Computed values

Crystal & Symmetry & Method & Remark & Formation energy [eV per atom] \\
\hline
Sn2YCsO6 & I-42m & DFT-PBEsol & - & -2.05 \\
CoAgAsCl & R3m & DFT (r2SCAN) & doubtful: it includes the strain energy of another functional's geometry & -0.19 \\
HgPbSe2 & R-3m & DFT-PBEsol & - & -0.31 \\
CaGeCl4 & P4/nmm & revTPSS & doubtful: it includes the strain energy of another functional's geometry & -1.46 \\
ZnMgO2 & Cm & DFT (LDA) & doubtful: it includes the strain energy of another functional's geometry & -2.31 \\
MoAs & P63/mmc & DFT (r2SCAN) & doubtful: it includes the strain energy of another functional's geometry & -0.27 \\
CdPt2YP & P4/nmm & DFT-PBE & - & -0.63 \\
As2Sb2SeTe5 & R3m & optB88-vdW & doubtful: it includes the strain energy of another functional's geometry & -0.06 \\